DFT results

Formula & Symmetry & Case & Functional & Remark & Result \\
\hline
C$_{10}$H$_8$Br$_2$Cl$_2$P$_2$Pt & P$\bar{1}$, #2 & - & rVV10 & doubtful & average electron effective mass 1.06 m_0 \\
Ti$_2$FeNi$_9$ & P4/mmm, #123 & - & HSE06 & - & calculated bandgap 0.00 eV \\
Ba$_2$CuNi$_3$P$_8$ & P$\bar{4}$m2, #115 & -3.6% uniaxial strain along [110] & r²SCAN & - & density of states within about 0.4 eV of the Fermi energy 0.318 states/eV per atom; E$_{strained}$ − E$_{unstrained}$ 8.895 meV per atom; stress along the uniaxial loading direction (positive for tension) -4.498 GPa \\
Sc$_4$AgCu$_2$Zn & R$\bar{3}$m, #166 & - & HSE06 & - & formation energy per atom -0.30 eV per atom \\
Mn$_2$Rh$_3$As & P$\bar{3}$m1, #164 & - & vdW-DF-C09 & - & density of states within about 0.2 eV of the Fermi energy 0.696 states/eV per atom; spin polarisation of the electronic states near the Fermi level -3.36 %; largest local spin magnetic moment μ$_{spin}$ 3.680 μ_B \\
La$_2$HfRh$_4$Ge$_3$ & P$\bar{4}$m2, #115 & - & MACE-MPA-0 (machine-learned potential) & - & G$_{Hill}$ 35.09 GPa; aggregate Young's modulus Y (VRH) 95.55 GPa; C$_{11}$ 154.2 GPa; C$_{12}$ 78.12 GPa; C$_{13}$ 103.7 GPa; C$_{33}$ 162.0 GPa \\
In$_6$Al$_3$GaP$_{10}$ & Pm, #6 & -1.5% biaxial strain in the (100) plane & HSE06 & - & average electron effective mass 0.19 m_0 \\
TiTe2 & P63/mmc & - & HSE06+D3(BJ) & - & density of states within about 0.2 eV of the Fermi energy 0.123 states/eV per atom \\